With r2SCAN+rVV10, we obtain for Ta2NbWSe8 [Pmm2, orthorhombic] (+1.5% equibiaxial strain in (010)) a density of states within about 0.4 eV of the Fermi level of 0.534 states/eV per atom, an energy relative to the unstrained cell of 6.372 meV/atom and a mean in-plane stress, positive in tension of 3.119 GPa. With PBEsol, we obtain for Cr2PtCu [P4/mmm, tetragonal] a density of states within about 0.4 eV of the Fermi level of 0.997 states/eV per atom and a largest spin moment on one atom of 2.025 μB.